DFT results

formula & system & functional & remark & estimated kinetic energy of outward center-of-mass motion of escaped SiF2O for a recoil of 17.87 eV [eV] & estimated kinetic energy of outward center-of-mass motion of escaped SiF2O for a recoil of 18.85 eV [eV] \\
\hline
α-cristobalite SiO2(101) with 4.9 F per nm², then modified (O replaced by 2 F: 0.6 per nm²) & recoil ejection of SiF2 from the surface, COM kick to SiF2 along the outward normal, 2 Si-O bonds to slab, group's Si at depth 1.00 Å from topmost atom, A_cell = 1.63 nm², T = 0 K & r2SCAN molecular dynamics & not checked against measurements & 0.41 & 1.33 \\